{"formula": "a free-standing (101) film of 8 cation layers cut from polar orthorhombic (Pca21) Hf0.5Zr0.5O2", "case": "polar axis c, Hf and Zr in alternate planes, at +1.5% biaxial strain, with 1 × (OH⁻ added on the positive face and H⁺ added on the negative face) per 38 Å² cell", "xc": "r²SCAN+rVV10", "remark": "not checked against measurements; sensitive to the arrangement of H", "vacuum level at the polarization's positive face minus that at its negative face [eV]": 1.52}